Formula	Symmetry	Theory	Remark	Mixing energy relative to ZnHfO₃ and ZnSiO₃ in the R3c structure [meV per atom]
Zn₂HfSiO₆	R3	DFT-LDA	doubtful: it includes the strain energy of another functional's geometry	-5.966